Simulation summary

With rev-vdW-DF2, we obtain for the transition state for diffusion of O into the Al-terminated γ-TiAl(110) surface (indices of the four-atom cell, the most weakly bound atom of an adsorbed layer of 10.2 O atoms/nm² (7 per cell), with the others left on the surface, between its most stable site on the surface and that up to 2.15 Å deep) (remark: the saddle leads to a state with another adatom moved) a wavenumber ν̃ of the lower of two localised O modes across the path in a static lattice of 282 cm^-1 and an O vibrational frequency (higher of two transverse modes, frozen lattice) of 505 cm^-1.
With rev-vdW-DF2, we obtain for subsurface interstitial O under the Si-terminated C49-TiSi2(021) surface (axes a < c < b, the most weakly bound atom of an adsorbed layer of 4.9 O atoms/nm² (4 per cell), with the others left on the surface, most stable site up to 2.37 Å deep) (remark: the real surface would probably be partly covered by its own adatoms) a smallest of the three oxygen vibration frequencies in the rigid-lattice approximation of 246 cm^-1, an O vib. freq. (fixed host, 2nd highest of 3 modes) of 480 cm^-1 and a vibrational wavenumber of O in the frozen host (highest of its three modes) of 555 cm^-1.
With rev-vdW-DF2, we obtain for subsurface interstitial O in stepped Ir(211) (O coverage 15.1 atoms/nm² (11 per cell), most weakly bound atom at its most stable subsurface site within 2.15 Å of the surface, the rest staying adsorbed) a smallest of the three oxygen vibration frequencies in the rigid-lattice approximation of 513 cm^-1, an O vib. freq. (fixed host, 2nd highest of 3 modes) of 558 cm^-1 and a vibrational wavenumber of O in the frozen host (highest of its three modes) of 594 cm^-1.
Calculations on an added oxygen atom in amorphous Pd₈₀Si₂₀ (in one cell, at the highest saddle of the easiest endless path, with nearby atoms Pd 2.04, Pd 2.04, Pd 2.08, Pd 2.25 Å away) with DFT-r2SCAN (remark: a learned potential made the glass; no mode is imaginary here, as the unstable one also moves the host) yield a lowest of the three local vibrational mode (LVM) frequencies of O in the frozen host of 204 cm^-1, an intermediate of the three vibrational eigenfrequencies of the O atom in a static host of 361 cm^-1 and a vibrational frequency ν_max of O (highest of 3 modes, fixed host) of 434 cm^-1.